DFT results

compound & case & functional & remark & result \\
\hline
OH-terminated α-cristobalite SiO$_2$(101) with 4.9 single Si-OH groups per nm² & band of the O-H stretch of hydrogen-bonded OH bonded to Si (the higher in wavenumber of 2 such; one mode per cell) at the reacting site after the step O-H* + SiMe3(NC4H8) → O-SiMe2(NC4H8)* + CH4, 1.6 nm² per periodic cell & DFT-PBEsol & such values missed their lab check in r2SCAN+rVV10; the product may have lower forms & harmonic wavenumber 3265 cm-1 \\
H-terminated Si(001)-(2×1) & band of the Si-B stretch of BH2 bonded to two Si (the lower in wavenumber of 2 such; one mode per cell) at the reacting site after the step BH3(g) + H* → BH2* + H2(g) (at a surface Si atom), 2.4 nm² per periodic cell & rev-vdW-DF2 & other bonds also changed, which the equation doesn't show; the product may have lower forms & harmonic wavenumber 464 cm-1 \\
gallium monoarsenide & pair made of a H interstitial and Mg on the Ga site (H$_{i}$–Mg$_{Ga}$), charge 0, Cs symmetry, local vibrational mode: the highest of 5, mainly a stretch of As-H & DFT (r2SCAN) & the cell may be too small; rough, as the stretch pulls hard on its neighbours & harmonic wavenumber 2259 cm-1; harmonic wavenumber (64-site cell, one k-point) 2165 cm-1; harmonic wavenumber (D in place of the defect's H) 1606 cm-1 \\
clean Ir(111) & band of the antisymmetric C-H stretch of CH3 bonded to C (4 modes per cell) at the reacting site after the step ZnEt* → Zn* + Et* (earlier: ZnEt2 dissociates at its bond to Et), 1.0 nm² per periodic cell & rev-vdW-DF2 & such values missed their lab check in r2SCAN+rVV10; the product may have lower forms & harmonic wavenumber (intensity-weighted mean) 2936 cm-1 \\
hydroxylated (-111) face of monoclinic-phase HfO$_2$ with singly coordinated OH at 2.3 nm⁻² and bridging OH at 2.3 nm⁻² & band of the bend of OH bonded to two Hf (mixed with the antisymmetric Hf-O stretch of O bonded to two Hf; the 4th highest in wavenumber of 4 such; one mode per cell) at the reacting site after the step O-H* + Hf(OMe)4 → O-Hf(OMe)3* + MeOH, 1.3 nm² per periodic cell & rev-vdW-DF2 & such values missed their lab check in r2SCAN+rVV10; the product may have lower forms & harmonic wavenumber 779 cm-1 \\
bare Ru(0001) & loss peak (mostly the C-O stretch of CO bonded to Ru) in the infrared difference spectrum (after less before, reacting groups only, field normal to the surface, 20 cm-1 line width) of the step W(CO)5* → W(CO)4* + CO* (earlier: W(CO)6 dissociates at its bond to CO), 1.0 nm² cell & r²SCAN+rVV10 & such values missed their lab check in r2SCAN+rVV10; the product may have lower forms & harmonic wavenumber 2007 cm-1 \\
zinc-blende ZnS(110), with one H2S for each top Zn, a third of them split into SH and H & band of the S-H stretch of hydrogen-bonded SH2 bonded to Zn (one mode per cell) at the reacting site after the step S-H* + HfCl4 → S-HfCl3* + HCl, 1.2 nm² cell & rev-vdW-DF2 & the product may have lower forms & harmonic wavenumber 2096 cm-1 \\
gallium mononitride & pair made of a Be interstitial and Zn on the Ga site (Be$_{i}$–Zn$_{Ga}$), charge +1, Cs symmetry, local vibrational mode: the 7th highest of 7, in a phonon gap & DFT (r2SCAN) & its lab check passed, but had no case like this & harmonic wavenumber 445 cm-1; harmonic wavenumber (¹⁵N in place of ¹⁴N at an N 1.75 Å from the defect's Be) 439 cm-1 \\
amorphous InGaZnO$_4$ with a surface OH density of 6.9 nm⁻² & band of the torsion of OH bonded to Ga (one mode per cell) at the reacting site after the step O-H* + AlMe3 → O-AlMe2* + CH4, 1.2 nm² per periodic cell & rev-vdW-DF2 & such values missed their lab check in r2SCAN+rVV10; one small patch, and a learned potential made the glass; the product may have lower forms & harmonic wavenumber 363 cm-1 \\
amorphous Si3N4 with 4.3 NH2 and 4.3 NH per nm² & gain peak (mostly the symmetric N-H stretch of hydrogen-bonded NH2 bonded to Si) in the infrared difference spectrum (after less before, reacting groups only, field normal to the surface, 20 cm-1 line width) of the step N-H* + HfCl4 → N-HfCl3* + HCl, 1.2 nm² cell & r²SCAN+rVV10 & such values missed their lab check in r2SCAN+rVV10; one small patch, and a learned potential made the glass; the product may have lower forms & harmonic wavenumber 3494 cm-1 \\
clean Cu(111) & band of the C-C stretch of CH bonded to two C and Cu (mixed with the bend of CH bonded to two C and Cu; C-C stretch of CH bonded to two C; the higher in wavenumber of 2 such; one mode per cell) at the reacting site after the step RuCp2 → Ru(C5H5)* + C5H5*, 0.9 nm² per periodic cell & r²SCAN+rVV10 & such values missed their lab check in r2SCAN+rVV10; the product may have lower forms & harmonic wavenumber 1344 cm-1 \\
clean Mo(110) & band of the umbrella of CH3 bonded to C (the higher in wavenumber of 2 such; 2 modes per cell) at the reacting site after the step Ru(dmbd)(CO)3 → Ru(dmbd)(CO)2* + CO* (dmbd = 2,3-dimethylbutadiene), 1.1 nm² per periodic cell & r²SCAN+rVV10 & such values missed their lab check in r2SCAN+rVV10; the product may have lower forms & harmonic wavenumber (intensity-weighted mean) 1395 cm-1 \\
clean Al(111) & band of the antisymmetric C-H stretch of CH3 bonded to Si (6 modes per cell) at the reacting site before the step SiMe3* → SiMe2* + Me* (earlier: SiMe3(NMe2) dissociates at its bond to NMe2), 1.1 nm² per periodic cell & DFT-PBEsol & such values missed their lab check in r2SCAN+rVV10 & harmonic wavenumber (intensity-weighted mean) 2998 cm-1 \\
α-Al$_2$O$_3$(0001) (hydroxylated, bridging OH: 15.3 nm⁻²) & band of the umbrella of CH3 bonded to Al (the lower in wavenumber of 2 such; one mode per cell) at the reacting site after the step O-SiMe3* + Al2Me6 → O-Al2Me5* + SiMe4 (earlier: SiMe3(NMe2) binds at O-H and loses NMe2 as HNMe2), 1.4 nm² per periodic cell & DFT-PBEsol & such values missed their lab check in r2SCAN+rVV10; the product may have lower forms & harmonic wavenumber 1027 cm-1 \\